formula & space group & functional & remark & ω_max(Γ) [cm^-1] \\
\hline
CoAl₂Ge₂ & C2/m & MACE-MPA-0 (machine-learned potential) & without LO-TO splitting & 308 \\